formula  space group  case  functional  remark  result
tetragonal GaInYLa(110)  P4mm  5.2 Å thin film  DFT-HSE06  -  mean density of states in a window of roughly ±0.2 eV centred on EF 0.631 states/eV per atom
Zr3O2  -  (10-11)-oriented film, film thickness ~12 Å  HSE03  doubtful: this k-mesh is coarse for a metal  work function φ 2.80 eV
cubic Al4TeS3  Pm-3m  -  MS2  doubtful: it includes the strain energy of another functional's geometry  formation energy per atom -0.39 eV per atom
Rb2Se2O7  C2/c  -  DSH  -  calculated largest spacing between adjacent energy levels near the Fermi level 8.740 eV; calculated occupied-unoccupied gap 8.740 eV
rhombohedral Al4InPAs4  R3m  arsenic-site selenium (site 3 of 4), 1 in every 16 substituted  DFT-HSE06  -  calculated largest spacing between adjacent energy levels near the Fermi level 1.287 eV; calculated occupied-unoccupied gap 0.000 eV
tetragonal RuW2Ta3  P4/mmm  -  DFT-PBEsol  without LO-TO splitting  highest phonon wavenumber at q = 0 (without LO–TO splitting) 217 cm⁻¹
AgRhSr4  -  (010)-oriented film, roughly 14 angstroms thick, using the ordered phase's crystallographic axes, outermost strontium atoms replaced by barium  vdW-DF-C09  -  work function φ 0.98 eV
η-UO3  -  oxygen-site hydrogen (site 1 of 3), 1 in every 24 substituted  LDA+U  -  net spin magnetisation per cell 1 μ_B; highest spin magnetic moment among all atomic sites 0.793 μ_B
tetragonal MnTiO4  I-4m2  -  DFT-r2SCAN  -  atomic volume 10.9 Å3/atom
MgB2C2  Pnnm  neutral C interstitial, 60-atom cell  HSE12s  -  calculated largest spacing between adjacent energy levels near the Fermi level 0.776 eV; calculated occupied-unoccupied gap 0.563 eV; net spin magnetisation per cell 2 μ_B; highest spin magnetic moment among all atomic sites 0.303 μ_B
tetragonal PtCo4Ir3(110)  P4mm  9.3 Å thin film  DFT-r2SCAN  -  work function φ 5.13 eV
monoclinic Al2GaP2Sb  Cm  -  DFT-PBEsol  -  GH 40.32 GPa; Hill-averaged Young's modulus 102.0 GPa; isotropic Poisson ratio (VRH) 0.266; Vickers hardness (empirical model) 6.088 GPa; polycrystalline longitudinal sound velocity 5.828 km s⁻¹